First-principles data

(010) surface of fluorinated β-Ga2O3, 11.6 F atoms/nm², ligand transfer F* + PCl3 → Cl* + PFCl2, which hands Cl to a top Ga atom (originally bonded to 3 F and 2 O), 1.37 nm² cell by rev-vdW-DF2//r2SCAN+rVV10 (remark: not checked against measurements; the surface is metastable, as it has a lower form) => energy of the most strongly bound state found (relative to the separated reactants) -1.16 eV, reaction energy (from the most strongly bound state found to the separated products) 0.53 eV
α-AlF3(01-12) decorated with a single added AlF3 unit, ligand transfer F* + Zn(CH3)2 → CH3* + ZnF(CH3), which hands CH3 to the added Al atom (originally bonded to 5 F), 1.92 nm² cell by HSE06-D3(BJ)//r2SCAN+rVV10 (remark: not checked against measurements) => energy of the most strongly bound state found (relative to the separated reactants) -1.70 eV, reaction energy (from the most strongly bound state found to the separated products) 2.33 eV
a-HfO2 surface, F surface density 6.7 nm⁻², ligand transfer F* + HI → I* + HF, which hands I to a top Hf atom (originally bonded to 5 F and 1 O), 1.19 nm² cell by HSE06-D3(BJ)//r2SCAN+rVV10 (remark: not checked against measurements; one patch of a glass that a learned potential made; the surface is metastable, as it has a lower form) => energy of the most strongly bound state found (relative to the separated reactants) -0.96 eV, reaction energy (from the most strongly bound state found to the separated products) 0.94 eV
fluorine-passivated wurtzite ZnO(10-10) with 11.9 fluorine atoms per nm², ligand transfer F* + B(CH3)3 → CH3* + BF(CH3)2, which hands CH3 to a top Zn atom (originally bonded to 4 F and 1 O), 1.34 nm² cell by ωB97M-V//r2SCAN+rVV10 (remark: not checked against measurements; the surface is metastable, as it has a lower form) => energy of the most strongly bound state found (relative to the separated reactants) -0.76 eV, reaction energy (from the most strongly bound state found to the separated products) 0.74 eV
GaF3(01-12) at its fivefold site, ligand transfer F* + SiHCl(CH3)2 → H* + SiFCl(CH3)2, which hands H to a top Ga atom (originally bonded to 5 F), 2.01 nm² cell by r2SCAN+rVV10 (remark: not checked against measurements) => energy of the most strongly bound state found (relative to the separated reactants) -1.48 eV, reaction energy (from the most strongly bound state found to the separated products) 1.38 eV
LaF3(0001), ligand transfer F* + AlCl(CH3)2 → Cl* + AlF(CH3)2, which hands Cl to a top La atom (originally bonded to 9 F; already with 1 Cl in place of as many F), 1.33 nm² cell by rev-vdW-DF2//r2SCAN+rVV10 (remark: not checked against measurements) => energy of the most strongly bound state found (relative to the separated reactants) -1.96 eV
(111) BaF2 surface, ligand transfer F* + BCl3 → Cl* + BFCl2, which hands Cl to a top Ba atom (originally bonded to 7 F), 1.48 nm² cell by HSE06-D3(BJ)//r2SCAN+rVV10 (remark: not checked against measurements) => energy of the most strongly bound state found (relative to the separated reactants) -2.59 eV, reaction energy (from the most strongly bound state found to the separated products) 1.61 eV
ScF3(100) surface at a six-coordinate site, ligand transfer F* + SiCl2(CH3)2 → Cl* + SiFCl(CH3)2, which hands Cl to a top Sc atom (originally bonded to 6 F), 1.62 nm² cell by rev-vdW-DF2//r2SCAN+rVV10 (remark: not checked against measurements) => energy of the most strongly bound state found (relative to the separated reactants) -1.30 eV
(110) ZnF2 surface, ligand transfer F* + SiCl4 → Cl* + SiFCl3, which hands Cl to a top Zn atom (originally bonded to 5 F), 1.65 nm² cell by ωB97M-V//r2SCAN+rVV10 (remark: not checked against measurements) => energy of the most strongly bound state found (relative to the separated reactants) -1.60 eV, reaction energy (from the most strongly bound state found to the separated products) 0.79 eV
fluorinated α-Al2O3(0001) with 10.2 F/nm², ligand transfer F* + Zn(C2H5)2 → C2H5* + ZnF(C2H5), which hands C2H5 to a top Al atom (originally bonded to 2 O and 2 F), 1.37 nm² cell by ωB97M-V//r2SCAN+rVV10 (remark: not checked against measurements; the starting site has a lower form) => energy of the most strongly bound state found (relative to the separated reactants) -1.56 eV, reaction energy (from the most strongly bound state found to the separated products) 1.94 eV
InF3(01-12), ligand transfer F* + GeCl4 → Cl* + GeFCl3, which hands Cl to a top In atom (originally bonded to 6 F), 1.17 nm² cell by ωB97M-V//r2SCAN+rVV10 (remark: not checked against measurements) => energy of the most strongly bound state found (relative to the separated reactants) -0.95 eV, reaction energy (from the most strongly bound state found to the separated products) 0.71 eV